First-principles data

crystal & space group & method & modulus of rigidity (G) [GPa] & Young's modulus E [GPa] & expt. \\
\hline
Ca2VO4Cl & Pbcm & r2SCAN & 37 & 93 & - \\
Nb7S12F & R3 & r²SCAN+rVV10 & 45 & 111 & - \\
SrNiO3 & P63cm & r²SCAN+U & 52 & 131 & - \\
FeAl6Ge4S12 & I-43m & r²SCAN+rVV10 & 26 & 69 & - \\
BaAu4In4 & P4_2/nmc & r2SCAN & 13 & 37 & - \\
MnRh2GaAl3 & R3m & r2SCAN & 75 & 193 & - \\
ReAu2AlSi & P4/nmm & r2SCAN & 75 & 199 & - \\
Nb2Mo2O11 & Imm2 & r²SCAN+rVV10 & 51 & 127 & - \\
CaNb3O6 & P6_322 & r2SCAN & 74 & 188 & - \\
NiV2F12 & R-3 & r²SCAN+U+rVV10 & 18 & 44 & - \\
Bi14Mg3Ni5As2O48 & P2 & r²SCAN+U & 72 & 187 & - \\
Ra9Sn4O17 & I-4 & r2SCAN & 42 & 110 & - \\
Lu2Hf2N3 & R-3m & r2SCAN & 142 & 342 & - \\
InHf2GeTe2 & P-3m1 & r²SCAN+rVV10 & 31 & 80 & - \\
A15 triniobium aluminide & - & r2SCAN & 32 & 90 & - \\
Cs6BSb3 & P2_1/m & r²SCAN+rVV10 & 11 & 26 & - \\
copper metasilicate & P2/m & r²SCAN+U & 25 & 63 & - \\
ScNbFeAl3 & R-3m & r2SCAN & 94 & 226 & - \\
Hf4ReZn3 & Pmmm & PBEsol & 62 & 161 & - \\
ZrZnGe & Pnma & r2SCAN & 72 & 181 & - \\
CrB-type HfNi & - & r2SCAN & 35 & 97 & - \\
Cs6Tl2YTe4F23 & C2/m & r²SCAN+rVV10 & 8 & 22 & - \\
Co3Si & P6_3/mmc & r2SCAN & 78 & 209 & - \\
BiSb3Te6 & R3m & r²SCAN+rVV10 & 20 & 49 & Bi0.5Sb1.5Te3 (alloy, R-3m): shear modulus 21.1 GPa (initial sample before powdering, 4 mass% excess Te, ultrasonic), Young's modulus 42 GPa (polycrystal, hot pressed, PEM) \\